Calculated properties

- atomic N on the Si/Ti-terminated C54-TiSi2(131) surface, axes a < b < c, the most weakly bound atom of an adsorbed layer of 9.5 N atoms/nm² (7 per cell), with the others left on the surface, most stable site: rev-vdW-DF2 (remark: the layer reconstructs the surface, and other reconstructions may be lower) h_N above the clean-surface top atomic plane 0.60 angstrom, nearest N–Si separation 1.68 angstrom, nearest N–Ti separation 2.20 angstrom, shortest distance from this nitrogen atom to another nitrogen atom of the layer 2.64 angstrom, net Bader charge of N -2.00 e